formula	space group	case	theory	remark	result
SrPdAgGe<sub>2</sub>	I-4m2, no. 119	antimony at the germanium position, 1 out of 10	TM	-	DOS near E<sub>F</sub> (about ±0.4 eV) 0.431 states/eV per atom
Sr2MgAg3Al4	P-4m2	neutral Ag interstitial, 30-atom cell	GGA-PBEsol	-	displacement d<sub>max</sub> of the most displaced host atom 2.124 Å
Pt<sub>2</sub>Cu<sub>5</sub>Zn	Pbam, no. 55	neutral zinc vacancy, 32-atom host supercell, chemical potentials taken from the elemental phases	HSE	doubtful: it includes the strain energy of another functional's geometry	E<sub>form</sub> 2.21 eV
MnCu<sub>2</sub>TeO<sub>6</sub>	R3, no. 146	neutral copper vacancy (3-fold site), 40-site supercell	LDA	-	total spin moment per cell 5 μB; highest spin moment of any atom 2.374 μB
Pd4NiAlP	P4/mmm	-	HSE	-	DOS near E<sub>F</sub> (about ±0.4 eV) 0.137 states/eV per atom
Sr<sub>2</sub>Pt<sub>6</sub>BSb	R-3m, no. 166	carbon at the boron position, 1 out of 4	BEEF-vdW	doubtful	DOS near E<sub>F</sub> (about ±0.4 eV) 0.366 states/eV per atom
Mg<sub>2</sub>CdZn<sub>2</sub>Te<sub>5</sub>	P1, no. 1	indium at the zinc position (site 1 of 2), 1 out of 6	HSE	-	calculated largest spacing between adjacent energy levels near the Fermi level 1.429 eV; calculated energy gap between occupied and unoccupied states 0.000 eV
Ca2Mg5As3N2	I4/mmm	Sn substituting for As (12-fold site), 1 in 12	GGA-PBEsol	-	DOS near E<sub>F</sub> (about ±0.4 eV) 0.325 states/eV per atom
Sn<sub>3</sub>PtS<sub>6</sub>Se<sub>2</sub>	P3m1, no. 156	arsenic at the selenium position (next to 3 Pt), 1 out of 6	LDA	-	calculated energy gap between occupied and unoccupied states 0.000 eV
InAl<sub>3</sub>As<sub>2</sub>Sb<sub>2</sub> (11-20)	R3m, no. 160	4.3 Å thick	LDA	-	EA 3.82 eV
TaCuGe2	P4/nmm	neutral Cu-on-Ta antisite, 32-atom cell, from the pure elements	r²SCAN	-	E<sub>form</sub> 2.25 eV
LaZnAl	Imm2, no. 44	neutral lanthanum vacancy (site 2 of 2), 24-atom host supercell, chemical potentials taken from the elemental phases	GGA-PBEsol	-	E<sub>form</sub> 2.94 eV